DFT results

According to LDA, AlP (space group C2/m) has a volume of 21 Å³ per atom. At the LDA level, a nanosheet of 1T-PtSSe (1 layer) (remark: doubtful) shows an electron affinity of 5.1 eV. At the HSE06@PBE level, a (100)-oriented orthorhombic Zn3SeTe2 surface (space group No. 44) (8.4 Å film) shows an ionization potential of 5.9 eV. According to PBE, the (110) surface of thortveitite (Sc2Si2O7) (space group No. 12) (15.2 Å film) has an ionization potential of 7.2 eV.